Be₂AuInTe₄ (I4̄, tetragonal)
functional: r2SCAN
ρ: 6.38 g cm⁻³
ΔE vs. competing phases: 43 meV/atom
cohesive energy: 3.17 eV atom⁻¹

hexagonal Y2O2S (P-3m1)
functional: HSE06
calculated E_g: 4.15 eV
measured: band gap = 4.7 eV

BaCuScS₃ (Cmcm, orthorhombic)
functional: an optimally tuned hybrid (PBE-based)
tuned amount of Fock exchange in the short range: 29.7 %
mean-square spread of the Wannier orbital chosen for optimal tuning: 2.41 Å²

Zn4AlPS4 (I-4)
functional: r2SCAN
DOS effective mass of electrons m_de: 0.20 m₀
lightest principal electron mass: 0.21 m₀
effective electron mass m_n* in the direction of largest mass: 0.21 m₀
vertical energy gap from the conduction band edge to the next band up: 2.40 eV
hole density-of-states effective mass: 3.24 m₀
hole effective mass in the lightest direction: 1.05 m₀